SrAgBi (P6$_3$mc) (lattice fixed to that of CaAgBi) was studied in DFT (LDA) (remark: without LO-TO splitting), where its highest phonon wavenumber at q = 0 (without LO–TO splitting) equals 164 cm⁻¹.

Within DFT (r2SCAN), TiSnO$_4$ (I$\bar{4}$m2) (remark: without LO-TO splitting) is found to have a highest phonon wavenumber at q = 0 (without LO–TO splitting) of 781 cm⁻¹.

Rh$_2$ZnGe (P4/mmm) was studied in AM05 (remark: without LO-TO splitting), where its highest phonon wavenumber at q = 0 (without LO–TO splitting) equals 239 cm⁻¹.

Within DFT-PBEsol, KNa$_2$ZnH$_5$ (Immm) (remark: without LO-TO splitting) is found to have a highest phonon wavenumber at q = 0 (without LO–TO splitting) of 1267 cm⁻¹.

GeSb2S2Te2 (R3m) (+3.6% shear strain between [11-20] and [0001]) was studied in rVV10 (remark: without LO-TO splitting), where its highest phonon wavenumber at q = 0 (without LO–TO splitting) equals 233 cm⁻¹.

LaPd$_4$Au (Cmmm) was studied in PET-OMat-S (machine-learned potential) (remark: without LO-TO splitting), where its highest phonon wavenumber at q = 0 (without LO–TO splitting) equals 240 cm⁻¹.

Na$_2$YBiO$_4$ (P2/m) (under an applied pressure of 5 GPa) was studied in DFT-PBEsol (remark: without LO-TO splitting), where its highest phonon wavenumber at q = 0 (without LO–TO splitting) equals 489 cm⁻¹.

Mg$_4$TaO$_5$ (I4/m) was studied in DFT-PBEsol (remark: without LO-TO splitting), where its highest phonon wavenumber at q = 0 (without LO–TO splitting) equals 527 cm⁻¹.

Within DFT-PBEsol, TaNbCo3Cu (R3m) (+3% biaxial strain in the (0001) plane, other dimensions held) (remark: without LO-TO splitting) is found to have a highest phonon wavenumber at q = 0 (without LO–TO splitting) of 361 cm⁻¹.

Mg$_6$InAl (Amm2) was studied in hybrid DFT (HSE06) (remark: without LO-TO splitting), where its highest phonon wavenumber at q = 0 (without LO–TO splitting) equals 262 cm⁻¹.

LaPtAs (I4$_1$md) was studied in hybrid DFT (HSE06) (remark: without LO-TO splitting), where its highest phonon wavenumber at q = 0 (without LO–TO splitting) equals 235 cm⁻¹.

beta-beryllia (uniaxial [100] strain of +4.5%) was studied in DFT (r2SCAN) (remark: without LO-TO splitting), where its highest phonon wavenumber at q = 0 (without LO–TO splitting) equals 985 cm⁻¹. In experiments on unstrained BeO (bromellite, P63mc), the highest zone-centre phonon is 1097 cm⁻¹ (Raman).